Simulation summary

- amorphous In-Zn oxide (In:Zn = 1:3), In atom (bonded to 6 O at 2.08 to 2.41 Å), defect-free, quenched sample 4: r2SCAN meta-GGA (remark: such values missed their lab check, which had only other elements; a learned potential made the glass) ¹¹⁵In nuclear quadrupole coupling constant (C_Q) 112 MHz, quadrupolar asymmetry parameter ηQ 0.35
- non-crystalline In–Ga–Zn oxide with [In]:[Ga]:[Zn] = 2:1:2, In atom (bonded to 6 O; 2.77 Å from the defect) at interstitial H (charge -1; as a hydroxyl; nearest metals In at 2.6 Å, Zn at 2.7 Å, In at 2.7 Å, In at 2.7 Å and In at 2.8 Å): r2SCAN meta-GGA (remark: such values missed their lab check, which had only other elements; a learned potential made the glass; it may ionize in a larger cell; metals trap two of the electrons, and in HSE06 such forms are almost never as stable as charge +1; includes a lasting rearrangement of the glass) ¹¹⁵In nuclear quadrupole coupling constant (C_Q) -202 MHz, quadrupolar asymmetry parameter ηQ 0.84
- amorphous InGaZnO₄, In atom (with a share of the trapped electrons; neighbours O at 2.09, 2.13, 2.18 and 2.42 Å; nearest metal Zn at 2.67 Å; 1.81 Å from the defect) at an O vacancy (charge 0; the missing O was bonded to 2 In, 1 Ga and 1 Zn; nearest metals In at 1.8 Å, Zn at 1.9 Å, Ga at 2.2 Å, In at 2.7 Å and Zn at 3.2 Å): r2SCAN meta-GGA (remark: such values missed their lab check, which had only other elements; a learned potential made the glass) ¹¹⁵In nuclear quadrupole coupling constant (C_Q) -250 MHz, quadrupolar asymmetry parameter ηQ 0.29
- a-InGaO (In:Ga = 3:1), In atom (bonded to 6 O; 3.55 Å from the defect) at an O vacancy (charge +2; the missing O was bonded to 1 In and 2 Ga; nearest metals Ga at 2.1 Å, In at 2.3 Å, Ga at 2.8 Å, In at 3.4 Å and Ga at 3.4 Å): HSE06 on r²SCAN geometries (remark: such values missed their lab check, which had only other elements; a learned potential made the glass; includes a lasting rearrangement of the glass) ¹¹⁵In nuclear quadrupole coupling constant (C_Q) 208 MHz
- non-crystalline In–Ga–Zn oxide with [In]:[Ga]:[Zn] = 2:2:1, In atom (bonded to 6 O at 2.13 to 2.35 Å), defect-free, melt-quenched sample 1: r²SCAN with semicore states (remark: such values missed their lab check, which had only other elements; a learned potential made the glass) ¹¹⁵In nuclear quadrupole coupling constant (C_Q) 232 MHz
- amorphous In2O3, In atom (bonded to 6 O; 3.85 Å from the defect) at an O vacancy holding one H (charge +1; as H on metal; the missing O was bonded to 3 In; nearest metals In at 2.1 Å, In at 2.3 Å, In at 3.1 Å, In at 3.7 Å and In at 3.9 Å): r2SCAN meta-GGA (remark: such values missed their lab check, which had only other elements; a learned potential made the glass; includes a lasting rearrangement of the glass) ¹¹⁵In nuclear quadrupole coupling constant (C_Q) 74 MHz, quadrupolar asymmetry parameter ηQ 0.42
- amorphous In-Zn oxide (In:Zn = 1:1), In atom (bonded to 5 O and 1 H; to 5 O without the defect; 2.08 Å from the defect) at an O vacancy holding one H (charge +1; as H on metal; the missing O was bonded to 4 In; nearest metals In at 2.1 Å, In at 2.2 Å, In at 2.2 Å, In at 2.4 Å and Zn at 3.5 Å): r2SCAN meta-GGA (remark: such values missed their lab check, which had only other elements; a learned potential made the glass) ¹¹⁵In nuclear quadrupole coupling constant (C_Q) -274 MHz, quadrupolar asymmetry parameter ηQ 0.32
- amorphous In-Ga-Zn oxide (In:Ga:Zn = 5:1:6), In atom (bonded to 6 O; 3.75 Å from the defect) at an O vacancy holding two H (charge 0; as two H on metals; the missing O was bonded to 2 In and 1 Ga; nearest metals Ga at 1.8 Å, In at 2.1 Å, Zn at 3.0 Å, In at 3.2 Å and Zn at 3.4 Å): LAK on r²SCAN geometries (remark: such values missed their lab check, which had only other elements; a learned potential made the glass; includes a lasting rearrangement of the glass) ¹¹⁵In nuclear quadrupole coupling constant (C_Q) 250 MHz
- non-crystalline In–Ga–Zn oxide with [In]:[Ga]:[Zn] = 10:1:1, In atom (bonded to 6 O at 2.13 to 2.29 Å), defect-free, melt-quenched sample 1: HSE06 on r²SCAN geometries (remark: such values missed their lab check, which had only other elements; a learned potential made the glass) ¹¹⁵In nuclear quadrupole coupling constant (C_Q) -232 MHz
- non-crystalline In–Ga–Zn oxide with [In]:[Ga]:[Zn] = 3:1:1, In atom (bonded to 5 O; 2.76 Å from the defect) at interstitial H (charge +1; as a hydroxyl; nearest metals In at 2.5 Å, Zn at 2.6 Å, In at 2.8 Å, In at 2.8 Å and Zn at 2.8 Å): HSE06 on r²SCAN geometries (remark: such values missed their lab check, which had only other elements; a learned potential made the glass; includes a lasting rearrangement of the glass; the sign means little, as η is near 1) ¹¹⁵In nuclear quadrupole coupling constant (C_Q) -199 MHz
- amorphous In-Ga-Zn oxide (In:Ga:Zn = 2:1:1), In atom (bonded to 4 O; to 5 O without the defect; 2.49 Å from the defect) at an O vacancy (charge +2; the missing O was bonded to 1 In and 2 Ga; nearest metals Ga at 2.3 Å, In at 2.5 Å, Ga at 2.6 Å, In at 3.1 Å and In at 3.6 Å): HSE06 on r²SCAN geometries (remark: such values missed their lab check, which had only other elements; a learned potential made the glass) ¹¹⁵In nuclear quadrupole coupling constant (C_Q) -177 MHz
- amorphous In-Ga oxide (In:Ga = 1:1), In atom (bonded to 5 O at 2.04 to 2.16 Å) (the lower in coupling of 2 such), defect-free, quenched sample 4: LAK on r²SCAN geometries (remark: such values missed their lab check, which had only other elements; a learned potential made the glass; the sign means little, as η is near 1) ¹¹⁵In nuclear quadrupole coupling constant (C_Q) -176 MHz
- non-crystalline In–Ga–Zn oxide with [In]:[Ga]:[Zn] = 4:2:3, In atom (bonded to 5 O; to 6 O without the defect; 2.72 Å from the defect) at an O vacancy (charge +2; the missing O was bonded to 2 In, 1 Ga and 1 Zn; nearest metals In at 2.0 Å, Zn at 2.3 Å, Ga at 2.3 Å, In at 2.7 Å and In at 3.4 Å): LAK on r²SCAN geometries (remark: such values missed their lab check, which had only other elements; a learned potential made the glass; the structure isn't a minimum in HSE06) ¹¹⁵In nuclear quadrupole coupling constant (C_Q) 299 MHz
- amorphous In-Ga-Zn oxide (In:Ga:Zn = 5:1:3), In atom (bonded to 6 O at 2.13 to 2.32 Å), defect-free, quenched sample 4: r2SCAN meta-GGA (remark: such values missed their lab check, which had only other elements; a learned potential made the glass) ¹¹⁵In nuclear quadrupole coupling constant (C_Q) 115 MHz, quadrupolar asymmetry parameter ηQ 0.71
- a-InZnO (In:Zn = 1:2), In atom (bonded to 4 O; to 5 O without the defect; 2.41 Å from the defect) at an O vacancy (charge +2; the missing O was bonded to 3 In and 2 Zn; nearest metals Zn at 2.2 Å, In at 2.4 Å, In at 2.4 Å, Zn at 2.4 Å and In at 2.6 Å): LAK on r²SCAN geometries (remark: such values missed their lab check, which had only other elements; a learned potential made the glass) ¹¹⁵In nuclear quadrupole coupling constant (C_Q) 173 MHz
- non-crystalline In–Ga–Zn oxide with [In]:[Ga]:[Zn] = 3:1:2, In atom (bonded to 6 O; to 5 O without the defect; 3.42 Å from the defect) at interstitial H (charge -1; as a hydroxyl; nearest metals Ga at 2.3 Å, In at 2.7 Å, In at 2.7 Å, Zn at 3.1 Å and In at 3.2 Å): HSE06 on r²SCAN geometries (remark: such values missed their lab check, which had only other elements; a learned potential made the glass; metals trap two of the electrons, and in HSE06 such forms are almost never as stable as charge +1; includes a lasting rearrangement of the glass) ¹¹⁵In nuclear quadrupole coupling constant (C_Q) 149 MHz
- non-crystalline In–Ga–Zn oxide with [In]:[Ga]:[Zn] = 4:1:1, In atom (bonded to 6 O at 2.07 to 2.35 Å), defect-free, melt-quenched sample 4: r²SCAN with semicore states (remark: such values missed their lab check, which had only other elements; a learned potential made the glass; the sign means little, as η is near 1) ¹¹⁵In nuclear quadrupole coupling constant (C_Q) 265 MHz
- a-InZnO (In:Zn = 1:5), In atom (bonded to 6 O at 2.06 to 2.27 Å), defect-free, melt-quenched sample 1: HSE06 on r²SCAN geometries (remark: such values missed their lab check, which had only other elements; a learned potential made the glass) ¹¹⁵In nuclear quadrupole coupling constant (C_Q) -197 MHz
- a-InGaO (In:Ga = 1:5), In atom (bonded to 6 O at 2.09 to 2.54 Å), defect-free, melt-quenched sample 1: r2SCAN meta-GGA (remark: such values missed their lab check, which had only other elements; a learned potential made the glass; the sign means little, as η is near 1) ¹¹⁵In nuclear quadrupole coupling constant (C_Q) -167 MHz, quadrupolar asymmetry parameter ηQ 0.99